Computed values

NbAu4 [I4/mmm, #139] | r2SCAN | R at λ = 450 nm 49 % | R at λ = 550 nm 57 % | R at λ = 633 nm 65 % | R at λ = 650 nm 67 %
Zr4MoC5 [R-3m, #166] | r2SCAN | R at λ = 450 nm 41 % | R at λ = 550 nm 40 % | R at λ = 633 nm 44 % | R at λ = 650 nm 44 %
RuPd7 [Fm-3m, #225] | r2SCAN | R at λ = 450 nm 68 % | R at λ = 550 nm 71 % | R at λ = 633 nm 75 % | R at λ = 650 nm 76 %
Ca2Sb [P4/nmm, #129] | r2SCAN+rVV10 | R at λ = 450 nm 36 % | R at λ = 550 nm 33 % | R at λ = 633 nm 31 % | R at λ = 650 nm 30 %
Hf3Ni2Cu [Cmmm, #65] | r2SCAN | R at λ = 450 nm 45 % | R at λ = 550 nm 43 % | R at λ = 633 nm 47 % | R at λ = 650 nm 49 %
BaSrCuSi3 [Fmmm, #69] | r2SCAN | R at λ = 450 nm 40 % | R at λ = 550 nm 40 % | R at λ = 633 nm 35 % | R at λ = 650 nm 35 %
Cs2ScTe3 [Cmcm, #63] | r2SCAN+rVV10 | R at λ = 450 nm 21 % | R at λ = 550 nm 17 % | R at λ = 633 nm 22 % | R at λ = 650 nm 24 %
HoRhIn5 [P4/mmm, #123] | r2SCAN | R at λ = 450 nm 60 % | R at λ = 550 nm 58 % | R at λ = 633 nm 59 % | R at λ = 650 nm 59 %
ordered ScSe0.25S0.75 [P6_3/mmc, #194] | r2SCAN | R at λ = 450 nm 18 % | R at λ = 550 nm 64 % | R at λ = 633 nm 77 % | R at λ = 650 nm 78 %
Pd8Al2B [C2/m, #12] | r2SCAN | R at λ = 450 nm 55 % | R at λ = 550 nm 58 % | R at λ = 633 nm 59 % | R at λ = 650 nm 59 %
MgZr6Sb2 [P-62m] | r2SCAN | R at λ = 450 nm 45 % | R at λ = 550 nm 52 % | R at λ = 633 nm 53 % | R at λ = 650 nm 54 %
Sc2MgCu2 [P4/mbm] | r2SCAN | R at λ = 450 nm 52 % | R at λ = 550 nm 57 % | R at λ = 633 nm 58 % | R at λ = 650 nm 58 %
ZnAu2GeTe4 [I-42m, #121] | r2SCAN+rVV10 | R at λ = 450 nm 39 % | R at λ = 550 nm 36 % | R at λ = 633 nm 31 % | R at λ = 650 nm 30 %
LaAgZnAl [F-43m, #216] | r2SCAN | R at λ = 450 nm 51 % | R at λ = 550 nm 59 % | R at λ = 633 nm 69 % | R at λ = 650 nm 69 %
HgTe [F-43m] | r2SCAN+rVV10 | R at λ = 450 nm 33 % | R at λ = 550 nm 38 % | R at λ = 633 nm 42 % | R at λ = 650 nm 42 %
BaAu2AsSe4 [I222, #23] | r2SCAN+rVV10 | R at λ = 450 nm 27 % | R at λ = 550 nm 31 % | R at λ = 633 nm 34 % | R at λ = 650 nm 35 %
VCoNiZn [P4mm, #99] | r2SCAN | R at λ = 450 nm 54 % | R at λ = 550 nm 53 % | R at λ = 633 nm 54 % | R at λ = 650 nm 55 %
SrPd3AgIn [P-6m2, #187] | r2SCAN | R at λ = 450 nm 57 % | R at λ = 550 nm 62 % | R at λ = 633 nm 60 % | R at λ = 650 nm 59 %
LiV6O13 [C2/m, #12] | r2SCAN+U | R at λ = 450 nm 17 % | R at λ = 550 nm 18 % | R at λ = 633 nm 20 % | R at λ = 650 nm 21 %
Sc2RuAg [Fm-3m, #225] | r2SCAN | R at λ = 450 nm 46 % | R at λ = 550 nm 46 % | R at λ = 633 nm 51 % | R at λ = 650 nm 52 %
La3CuGa10 [Pmmm, #47] | r2SCAN | R at λ = 450 nm 57 % | R at λ = 550 nm 57 % | R at λ = 633 nm 58 % | R at λ = 650 nm 58 %
Pd2PtSb4 [C2/m] | r2SCAN | R at λ = 450 nm 63 % | R at λ = 550 nm 63 % | R at λ = 633 nm 63 % | R at λ = 650 nm 63 %
AuSb2Te [R-3m, #166] | r2SCAN+rVV10 | R at λ = 450 nm 85 % | R at λ = 550 nm 86 % | R at λ = 633 nm 88 % | R at λ = 650 nm 89 %
Mg2NiSi2 [C2/m, #12] | r2SCAN | R at λ = 450 nm 53 % | R at λ = 550 nm 44 % | R at λ = 633 nm 45 % | R at λ = 650 nm 46 %
MgRh6Ge3P [P-6m2, #187] | r2SCAN | R at λ = 450 nm 43 % | R at λ = 550 nm 51 % | R at λ = 633 nm 50 % | R at λ = 650 nm 49 %
Ba2Mg3ZnSn4 [P-4m2] | r2SCAN | R at λ = 450 nm 57 % | R at λ = 550 nm 52 % | R at λ = 633 nm 46 % | R at λ = 650 nm 46 %
La2Zn3Ga5 [Ibam, #72] | r2SCAN | R at λ = 450 nm 58 % | R at λ = 550 nm 59 % | R at λ = 633 nm 58 % | R at λ = 650 nm 57 %
Ca5GaBi6 [C2/m, #12] | r2SCAN+rVV10 | R at λ = 450 nm 51 % | R at λ = 550 nm 64 % | R at λ = 633 nm 66 % | R at λ = 650 nm 66 %
Y3Ir2Au [P4/mmm] | r2SCAN | R at λ = 450 nm 32 % | R at λ = 550 nm 45 % | R at λ = 633 nm 59 % | R at λ = 650 nm 60 %
V6Mo5Pd [Immm, #71] | r2SCAN | R at λ = 450 nm 58 % | R at λ = 550 nm 61 % | R at λ = 633 nm 65 % | R at λ = 650 nm 65 %
CaPb [P4/mmm] | r2SCAN | R at λ = 450 nm 36 % | R at λ = 550 nm 65 % | R at λ = 633 nm 73 % | R at λ = 650 nm 73 %
Mg6InSn2 [Immm, #71] | r2SCAN | R at λ = 450 nm 83 % | R at λ = 550 nm 81 % | R at λ = 633 nm 75 % | R at λ = 650 nm 75 %